a near-interface V_O–F defect in the a-Al2O3/β-Ga2O3(-201) stack (6.0 Å into the β-Ga2O3 from interface 1) was studied in DFT-r2SCAN (remark: one site in one model; not checked against measurements), where its binding energy (positive if bound) relative to interstitial F 4.5 Å into the β-Ga2O3 (Fermi level at the VBM of β-Ga2O3) equals 4.41 eV, its binding energy (positive if bound) relative to interstitial F 4.5 Å into the β-Ga2O3 (Fermi level at mid-gap of β-Ga2O3) equals 4.41 eV and its binding energy (positive if bound) relative to interstitial F 4.5 Å into the β-Ga2O3 (Fermi level at the CBM of β-Ga2O3) equals 2.94 eV.